orthorhombic Cu3AgMo2Te8 (copper silver molybdenum telluride) (space group F222); rev-vdW-DF2; energy of mixing from Cu2MoTe4 and Ag2MoTe4 in the P-42m structure 1.111 meV/atom